Simulation summary

NbPt/a-ZrO2 gate stack by r2SCAN (remark: a learned potential made the glass; this method failed a lab check: effective work function on HfO₂) → effective work function of the metal on the dielectric 4.144 eV
a-Sr0.6Ta0.4O1.6/4H-SiC heterojunction by r2SCAN (remark: a learned potential made the glass) → insulator density 5.596 g/cm^3, high-frequency dielectric constant of the insulator 3.178
ZrCoBi(100) (F-43m) on PbZrO3(001) (Pbam) by r2SCAN+rVV10 with HSE06 band edges → valence band offset Ev(ZrCoBi) − Ev(PbZrO3) 1.97 eV, conduction band offset Ec(ZrCoBi) − Ec(PbZrO3) -0.27 eV
Fm-3m Cs2GeF6(111) on P42/nmc ZrO2(101) by r2SCAN+rVV10 with HSE06 band edges → valence band offset Ev(Cs2GeF6) − Ev(ZrO2) -1.73 eV, conduction band offset Ec(Cs2GeF6) − Ec(ZrO2) 1.37 eV